RPBE ΔSCF on r2SCAN+rVV10 geometries run on adsorbate-free Cu(111), surface Cu atom (bonded to 9 Cu, and to Al of the adsorbate; level with the adsorbate-free surface's top heavy atom) beside reacted AlH3(NMe3) (split into C3H11AlN (on Cu) and H (on Cu)), coverage 1.14 per nm² (remark: its lab check passed, but had no case like this; other products may be lower) finished: Cu 2p3/2 core-level binding energy (CLBE, Fermi-level reference, aligned to one measured peak) = 932.83 eV, XPS chemical shift of Cu 2p3/2 from the substrate component = 0.02 eV